DFT results

With transition-state theory on rev-vdW-DF2//r2SCAN+rVV10, we obtain for tricarbonyl(trimethylenemethane)ruthenium adsorbed on a full inhibitor layer of (dimethylamino)trimethylsilane (bound by SiMe3(NMe2) → SiC3H9* + C2H6N*; 0.8 per nm²) on unpassivated a-HfO2 slab without adsorbates (1.19 nm² slab cell, gas phase at 10 Pa) (remark: not checked against measurements; one patch of a glass that a learned potential made; with estimated vibrations) a log10 of the equilibrium fractional coverage by the intact molecule at 250 °C, ignoring reactions of -5.9. Calculations on the reaction [C6H5O]* + HfCl4 → Cl* + [C6H5O]HfCl3 at a full inhibitor layer of phenol (bound by phenol → C6H5O* + ½ H2; 4.7 per nm²) on bare Cu(111) (1.48 nm² cell) with rev-vdW-DF2//r2SCAN+rVV10 (remark: not checked against measurements; a lower path may exist; from a constrained structure, not a true saddle; the top may be a constrained point on the way into the layer) yield a transition-state level, with the zero of energy at the separated reactants of 0.77 eV. Calculations on the reaction O-H* + HfCp(NMe2)3 → O-Hf(C5H5)(NMe2)2* + HNMe2 (HfCp(NMe2)3 = (cyclopentadienyl)tris(dimethylamido)hafnium) at a full inhibitor layer of (dimethylamino)dimethyl(octyl)silane (bound by SiMe2(nOct)(NMe2) + H* → SiC10H23* + C2H7N; 2.8 per nm²), less one molecule per cell, on a-SiO2 (4.1 OH/nm²) (1.45 nm² slab cell, gas phase at 10 Pa) with transition-state theory on rev-vdW-DF2//r2SCAN+rVV10 (remark: not checked against measurements; an unconfirmed saddle; one patch of a glass that a learned potential made; the reference layer relaxed to a lower form; the separated products may be too high; the slab has a lower form; with estimated vibrations) yield a common logarithm of the net per-site reaction rate in s⁻¹ at 150 °C, competition from other reactions ignored of -11.2, a common logarithm of the net per-site reaction rate in s⁻¹ at 250 °C, competition from other reactions ignored of -10.2 and a common logarithm of the net per-site reaction rate in s⁻¹ at 350 °C, competition from other reactions ignored of -9.5. With transition-state theory on r2SCAN+rVV10, we obtain for the reaction [C4H9S]* + AlH3(NMe3) → H* + [C4H9S]AlH2(NMe3) (AlH3(NMe3) = trihydrido(trimethylamine)aluminium) at a full inhibitor layer of butanethiol (bound by BuSH → C4H9S* + ½ H2; 5.6 per nm²), less one molecule per cell, on bare TiN(100) (1.78 nm² cell, gas at 10 Pa) (remark: not checked against measurements; from a constrained structure, not a true saddle; the products lie above the transition state; the reference layer relaxed to a lower form; the top may be a constrained point on the way into the layer; with estimated vibrations) a log10 γ (γ = reaction probability per collision) at 250 °C of -7.7. Calculations on the reaction [C6H6N]* + Si(OH)(OtBu)3 → OH* + [C6H6N]Si(OtBu)3* (Si(OH)(OtBu)3 = tris(tert-butoxy)(hydroxy)silane) at a full inhibitor layer of aniline (bound by aniline → C6H6N* + ½ H2; 2.7 per nm²), less one molecule per cell, on bare W(110) (1.48 nm² cell) with rev-vdW-DF2//r2SCAN+rVV10 (remark: not checked against measurements) yield a reaction energy from the separated reactants to the adsorbed products of -0.48 eV. Calculations on H2O adsorbed on a full inhibitor layer of (diethylamino)trimethylsilane (bound by SiMe3(NEt2) → SiC7H18N* + ½ H2; 1.9 per nm²) on clean Ru(0001) (1.57 nm² slab cell, gas phase at 10 Pa) with transition-state theory on rev-vdW-DF2//r2SCAN+rVV10 (remark: r2SCAN+rVV10 missed its lab check on layers' densities and losses; includes a rearrangement of the surface) yield a log10 of the equilibrium fractional coverage by the intact molecule at 250 °C, ignoring reactions of -11.3.